Computed values

[PBEsol] ZnIr2S4 (Fd-3m) (remark: doubtful): average high-frequency dielectric constant = 12.54, directionally averaged lattice thermal conductivity κL at room temperature = 31.02 W/mK, average lattice thermal conductivity of the isotopically pure crystal at room temperature = 32.14 W/mK, mean long-wavelength refractive index = 3.541
[r²SCAN+rVV10] MgHg₄Se₄Te (Imm2): V/N = 30 A^3/atom
[HSE03] ordered In₀.₈Al₀.₂Sb (Imm2): theoretical band-gap energy = 0.5 eV
[HISS+SOC] intermetallic MgGa₃ (Pm3̄m): V/N = 18 A^3/atom